DFT results

With DFT-HSE06, we obtain for Zr₅CuSb₃ (space group P6₃/mcm) a density of states N(E) averaged over approximately EF ± 0.4 eV of 0.457 states/eV per atom.
With DFT-HSE06, we obtain for a neutral Ti-on-Pt antisite in Ti4Pt4GeSi3 (space group I-42m) (24-atom cell) a calculated energy of the lowest unoccupied state relative to the highest occupied state of 0.051 eV, a total spin magnetic moment of the cell of 4 μ_B and a highest spin magnetic moment among all atomic sites of 1.261 μ_B.
With DFT-HSE06, we obtain for a Cᵢ⁰ center in RhZn₂Ga (space group P6₃/mmc) (32-atom cell) a density of states N(E) averaged over approximately EF ± 0.4 eV of 0.218 states/eV per atom.
Calculations on a Ru_Mg center in MgB₄ (space group Pnma) (1 in 8) with optB88-vdW+U (remark: doubtful: the moment doesn't fit the electron count, so bands are partly filled on this k-mesh) yield a total spin magnetic moment of the cell of 0.888 μ_B and a highest spin magnetic moment among all atomic sites of 0.668 μ_B.